{"formula": "GaFe2La", "sg": "Pmma, orthorhombic", "xc": "DFT-r2SCAN", "Vzz(La) [×10²¹ V/m²]": 2.46, "La-site field-gradient asymmetry parameter": 0.34, "magnitude of e²qQ/h at the La site [MHz]": 12.2, "frequency of the uppermost La NQR line [MHz]": 2.59, "Vzz(Ga) [×10²¹ V/m²]": 3.62, "Ga-site field-gradient asymmetry parameter": 0.47}